Computed values

At the r²SCAN level, AgCrF4 (P21/c) shows a compression modulus of 61 GPa.
According to r2SCAN+rVV10, the (10-1) surface of TaSb3O7 (P1) has a γ_surf of 0.43 J/m2.
According to r²SCAN, CaRuO4 (P-1) has a ρ_calc of 4.45 g/cm³, a ΔE vs. competing phases of 14 meV/atom and a cohesive energy E_c of 5.10 eV per atom.
According to HSE, orthorhombic Sb2S3 has a theoretical smallest direct band-gap energy E_g,dir of 1.95 eV. When it is measured, the smallest direct gap is 1.72 eV (single crystal, direct, optical absorption).
At the r²SCAN level, a (210)-oriented A15 Mo3Ge surface (Pm-3n) shows a work function φ of 4.42 eV.
According to HSE, NdAlTeO6 (P-31c) (remark: 4f levels left out) has a theoretical energy band gap of 5.60 eV.
According to r²SCAN, cubic Sm4RhIn (F-43m) has a cell volume per atom of 27.9 Å³/atom.
According to r²SCAN, rhombohedral IrSb6O12 (R-3) has a maximum on-site magnetic moment of 1.02 μ_B, a saturation magnetic polarisation J_s of 0.00 T and a lowest energy among non-FM spin configurations, referenced to FM of -61 meV per magnetic atom.